Simulation summary

With HISS, we obtain for MoCrSb₄ in Cm (+2.4% biaxial strain in the (001) plane, other dimensions held) a magnetic moment of 0.00 μ_B/atom.